Simulation summary

SevenNet-0 (machine-learned potential) run on Cd5S6Zn in P31m, no. 157 finished: energy of mixing from CdS and ZnS in the P63mc structure = 4.614 meV/atom